Simulation summary

At the MACE-MPA-0 (machine-learned potential) level, orthorhombic Co₇Fe (Fmmm) ((010) biaxial strain, ε = -2%) shows a strain energy of 6.264 meV atom⁻¹ and a direction-averaged in-plane stress σip (positive for tension) of -5.066 GPa.
At the PET-OMAD-S (machine-learned potential) level, monoclinic GePd₂Pt₂Si₃ (Pm) ((001) biaxial strain, ε = -1%) shows a strain energy of 2.007 meV atom⁻¹ and a direction-averaged in-plane stress σip (positive for tension) of -2.114 GPa.
According to SevenNet-0 (machine-learned potential), Ti4Al2CN (P-3m1) (-1.5% biaxial strain in the (0001) plane, other dimensions held) has a strain energy of 6.329 meV atom⁻¹ and a direction-averaged in-plane stress σip (positive for tension) of -5.139 GPa.
At the PBE level, Si6Ge5Sn (Cm) (+3% shear strain between [010] and [100]) shows a strain energy of 2.934 meV atom⁻¹ and a shear stress component of 1.271 GPa.
At the PET-MAD-S 1.6 (machine-learned potential) level, tetragonal O₆Pb₂SnTi (I4/m) ((100) biaxial strain, ε = -1%) shows a strain energy of 2.450 meV atom⁻¹ and a direction-averaged in-plane stress σip (positive for tension) of -3.141 GPa.
At the PBE level, orthorhombic HgMgSe₄Zn₂ (Pmm2) (+1% (001) biaxial strain, out-of-plane dimension fixed) shows a strain energy of 1.525 meV atom⁻¹ and a direction-averaged in-plane stress σip (positive for tension) of 1.012 GPa.
According to CHGNet 0.3.0 (machine-learned potential), hexagonal CoZn (P-6m2) (+2.25% (0001) biaxial strain, out-of-plane dimension fixed) has a strain energy of 12.06 meV atom⁻¹ and a direction-averaged in-plane stress σip (positive for tension) of 6.191 GPa.
At the PET-OMat-S (machine-learned potential) level, orthorhombic F₄MgMn (Cmmm) (+1% axial strain in the [010] direction) shows a strain energy of 0.551 meV atom⁻¹ and a uniaxial stress (tension positive) of 1.406 GPa.
According to MACE-MPA-0 (machine-learned potential), orthorhombic C₂N₃Nb₃Ta₂ (Amm2) ((001) biaxial strain, ε = +2.4%) has a strain energy of 24.85 meV atom⁻¹ and a direction-averaged in-plane stress σip (positive for tension) of 14.22 GPa.
According to PBE, rhombohedral In₃O₆Sc (R3) ((0001) biaxial strain, ε = +1.6%) has a strain energy of 5.955 meV atom⁻¹ and a direction-averaged in-plane stress σip (positive for tension) of 4.717 GPa.
According to optB88-vdW, orthorhombic GeO₆Si₂ (C222) (+1% axial strain in the [100] direction) has a strain energy of 0.495 meV atom⁻¹ and a uniaxial stress (tension positive) of 1.109 GPa.
At the PBE+D3(BJ) level, monoclinic indium monotelluride (C2/m) ((001) biaxial strain, ε = -3%) shows a strain energy of 9.708 meV atom⁻¹ and a direction-averaged in-plane stress σip (positive for tension) of -1.604 GPa.
At the PET-OMAD-S (machine-learned potential) level, trigonal AlCNbTi (P-3m1) (+3.6% axial strain in the [0001] direction) shows a strain energy of 12.59 meV atom⁻¹ and a uniaxial stress (tension positive) of 7.986 GPa.
At the PBEsol level, Mg4Zn3O7 (Cm) (+1.5% uniaxial strain along [001]) shows a strain energy of 1.786 meV atom⁻¹ and a uniaxial stress (tension positive) of 4.272 GPa.
According to PET-OMat-S (machine-learned potential), orthorhombic Al₇As₆P (Imm2) (+1% (001) biaxial strain, out-of-plane dimension fixed) has a strain energy of 2.232 meV atom⁻¹ and a direction-averaged in-plane stress σip (positive for tension) of 1.508 GPa.
At the PBE level, rhombohedral yttrium orthoaluminate (R-3c) ((0001) biaxial strain, ε = +2%) shows a strain energy of 11.81 meV atom⁻¹ and a direction-averaged in-plane stress σip (positive for tension) of 8.896 GPa.
According to PBE, trigonal AlGa₂Sb₃ (P3m1) ((0001) biaxial strain, ε = +0.8%) has a strain energy of 1.167 meV atom⁻¹ and a direction-averaged in-plane stress σip (positive for tension) of 0.816 GPa.
At the PBEsol level, CdZnO2 (P3m1) (-3% uniaxial strain along [0001]) shows a strain energy of 4.079 meV atom⁻¹ and a uniaxial stress (tension positive) of -2.865 GPa.
According to PET-OMAD-S (machine-learned potential), a freestanding sheet of germanium monoselenide (biaxial in-plane strain ε = -1%) has a strain energy of 1.721 meV atom⁻¹ and an average in-plane stress σ2D (+ tensile, − compressive) of -0.696 N/m.
At the GFN1-xTB (tight binding) level, tetragonal CoNi₄Si₁₀ (I4/m) ((001) biaxial strain, ε = +1%) shows a strain energy of 0.226 meV atom⁻¹ and a direction-averaged in-plane stress σip (positive for tension) of 0.543 GPa.
At the PBE level, monoclinic Ge₂HfO₈Zr (P2) (+1% (100) biaxial strain, out-of-plane dimension fixed) shows a strain energy of 2.669 meV atom⁻¹ and a direction-averaged in-plane stress σip (positive for tension) of 3.236 GPa.
At the PET-OMat-S (machine-learned potential) level, orthorhombic AlCu₂GaO₄ (Imm2) (+1% (001) biaxial strain, out-of-plane dimension fixed) shows a strain energy of 3.033 meV atom⁻¹ and a direction-averaged in-plane stress σip (positive for tension) of 4.321 GPa.
At the MACE-MPA-0 (machine-learned potential) level, rhombohedral Al₃InO₈Zn₂ (R-3m) (+3.6% shear deformation between [1-100] and [0001]) shows a strain energy of 3.139 meV atom⁻¹ and a shear stress component of 2.628 GPa.
At the PBEsol level, a sheet of TaSn3Se8 (+1% biaxial strain in its plane) shows a strain energy of 1.915 meV atom⁻¹ and an average in-plane stress σ2D (+ tensile, − compressive) of 0.742 N/m.
At the PBEsol level, InGa3As4 (Amm2) (+1.5% biaxial strain in the (001) plane) shows a strain energy of 3.013 meV atom⁻¹ and a direction-averaged in-plane stress σip (positive for tension) of 1.359 GPa.
At the PET-MAD-S 1.6+D3(BJ) (machine-learned potential) level, trigonal Te (P3121) (+0.75% shear strain between [1-100] and [11-20]) shows a strain energy of 0.099 meV atom⁻¹ and a shear stress component of 0.082 GPa.
At the MACE-MPA-0 (machine-learned potential) level, GeSi2 (P-3m1) (+3.6% biaxial strain in the (0001) plane, other dimensions held) shows a strain energy of 31.19 meV atom⁻¹ and a direction-averaged in-plane stress σip (positive for tension) of 5.950 GPa.
According to PBE+D3(BJ), BiSb5Te6 (P3m1) (+1% uniaxial strain along [11-20]) has a strain energy of 0.513 meV atom⁻¹ and a uniaxial stress (tension positive) of 0.537 GPa.
At the PBE level, InGa6AlN8 (P-42m) (+1.2% biaxial strain in the (001) plane) shows a strain energy of 2.146 meV atom⁻¹ and a direction-averaged in-plane stress σip (positive for tension) of 2.608 GPa.
According to PBE, trigonal C₆Si₅Sn (P3m1) ((0001) biaxial strain, ε = +2.25%) (remark: doubtful) has a strain energy of 16.99 meV atom⁻¹.
At the CHGNet 0.3.0 (machine-learned potential) level, tetragonal calcium metatantalate (P4₂/mnm) (+2.4% (100) biaxial strain, out-of-plane dimension fixed) shows a strain energy of 16.77 meV atom⁻¹ and a direction-averaged in-plane stress σip (positive for tension) of 8.646 GPa.
At the PET-OMat-S (machine-learned potential) level, tetragonal NbRu₄TaTi₂ (P4/mmm) ((001) biaxial strain, ε = +2%) shows a strain energy of 10.51 meV atom⁻¹ and a direction-averaged in-plane stress σip (positive for tension) of 5.714 GPa.